Task: estimate the r2SCAN meta-GGA result for Ga2MnTi (space group P4/mmm).
Answer: site-projected magnetic moment of Ti -0.06 μ_B, site-projected magnetic moment of Mn 3.48 μ_B and site-projected magnetic moment of Ga -0.06 μ_B

Q: What does r2SCAN meta-GGA give for MoCr (space group Pm-3m)?
A: The site-projected magnetic moment of Mo is -0.51 μ_B and the site-projected magnetic moment of Cr is 0.82 μ_B.

Task: estimate the r2SCAN meta-GGA result for Na2S4SrU (space group I-4m2).
Answer: site-projected magnetic moment of U 1.93 μ_B

Task: estimate the r2SCAN+rVV10 result for Ce3K4Se8Th (space group R-3m).
Answer: site-projected magnetic moment of Ce 1.11 μ_B and site-projected magnetic moment of Th 0.05 μ_B

Q: What does r2SCAN meta-GGA give for AgYZr2 (space group P4mm)?
A: The site-projected magnetic moment of Y is 0.18 μ_B.

Q: What does r2SCAN+U+rVV10 give for Br6CrKTl2 (space group R-3)?
A: The site-projected magnetic moment of Cr is 2.89 μ_B.

Q: What does r2SCAN meta-GGA give for O9RhSr3Ti2 (space group P-3m1)?
A: The site-projected magnetic moment of Rh is 0.49 μ_B.

Task: estimate the r2SCAN meta-GGA result for CdGdPd2 (space group P63/mmc).
Answer: site-projected magnetic moment of Gd 7.09 μ_B

Q: What does r2SCAN meta-GGA give for Hf3MnSn2Zr3 (space group P-62m)?
A: The site-projected magnetic moment of Hf is -0.04 μ_B, the site-projected magnetic moment of Zr is 0.04 μ_B and the site-projected magnetic moment of Mn is 2.77 μ_B.

Q: What does r2SCAN+U give for Co3FeKO12P3 (space group Pnnm)?
A: The site-projected magnetic moment of Fe is 3.44 μ_B.

Task: estimate the r2SCAN meta-GGA result for Ba3LaMg4 (space group P4/mmm).
Answer: site-projected magnetic moment of La 0.13 μ_B

Q: What does r2SCAN+U give for Ba3O9PuSc2 (space group P-3m1)?
A: The site-projected magnetic moment of Pu is 2.10 μ_B.

Q: What does r2SCAN+rVV10 give for Cs3NaU2Te6 (space group C2/m)?
A: The site-projected magnetic moment of U is 2.24 μ_B.

Q: What does r2SCAN meta-GGA give for Co4PtV (space group P6/mmm)?
A: The site-projected magnetic moment of V is -1.66 μ_B, the site-projected magnetic moment of Co is 1.83 μ_B and the site-projected magnetic moment of Pt is 0.16 μ_B.

Task: estimate the r2SCAN meta-GGA result for Sc3Zr3FeSb2 (space group P-62m).
Answer: site-projected magnetic moment of Sc -0.17 μ_B and site-projected magnetic moment of Fe 2.42 μ_B

Q: What does r2SCAN+U+rVV10 give for Br5CuKV (space group C2/c)?
A: The site-projected magnetic moment of Cu is -0.14 μ_B and the site-projected magnetic moment of V is 2.01 μ_B.

Q: What does r2SCAN+rVV10 give for BeCrCs2Se4 (space group Fddd)?
A: The site-projected magnetic moment of Cr is 2.03 μ_B and the site-projected magnetic moment of Se is -0.04 μ_B.

Q: What does r2SCAN meta-GGA give for NiPdRh (space group I4mm)?
A: The site-projected magnetic moment of Ni is 1.06 μ_B, the site-projected magnetic moment of Rh is 0.99 μ_B and the site-projected magnetic moment of Pd is 0.36 μ_B.

Q: What does r2SCAN meta-GGA give for Rh2Pt3Sn (space group Fddd)?
A: The site-projected magnetic moment of Rh is 0.58 μ_B.

Task: estimate the r2SCAN+U result for AgCu3F12Na4 (space group Im-3).
Answer: site-projected magnetic moment of Ag -0.04 μ_B and site-projected magnetic moment of Cu 0.61 μ_B

Q: What does r2SCAN+U give for Cl2F2K2Ni (space group C2/m)?
A: The site-projected magnetic moment of Ni is 1.67 μ_B and the site-projected magnetic moment of Cl is 0.07 μ_B.

Q: What does r2SCAN meta-GGA give for Ag2PdPt5 (space group I4/mmm)?
A: The site-projected magnetic moment of Pd is 0.13 μ_B.

Q: What does r2SCAN+rVV10 give for HfK2S6U2 (space group C2/m)?
A: The site-projected magnetic moment of U is 2.45 μ_B and the site-projected magnetic moment of Hf is 0.14 μ_B.

Q: What does r2SCAN+U give for Na2TlMoF6 (space group P21/c)?
A: The site-projected magnetic moment of Mo is 1.72 μ_B.